DFT results

Task: estimate the PBEsol on HSE06 geometries result for C in an interstitial position next to O in an interstitial position in Si-I (charge +1, spin 1/2, about Cs symmetry, nucleus: Si with 4 Si at 2.33 to 2.36 Å, 3.16 Å from the atom with the most spin, mean of 2 alike) (remark: sensitive to the k-mesh; the isotropic part lacks core polarization).
Answer: isotropic hyperfine interaction with the ²⁹Si nucleus -14.4 MHz and b(²⁹Si) (A∥ = a + 2b) -3.76 MHz